First-principles data

formula	space group	system	method	remark	maximum zone-center phonon frequency (no LO-TO splitting) [cm^-1]
CuLa₂LiO₂S₂	#115	+1.6% biaxial strain in the (100) plane	DFT-PBEsol	without LO-TO splitting	476